Q: What does r2SCAN give for V2La2O3Se2 (space group No. 139)?
A: The density ρ is 6.29 g cm⁻³, the E_compound − E_competing phases is -4 meV atom⁻¹ and the E_coh per atom is 6.05 eV/atom.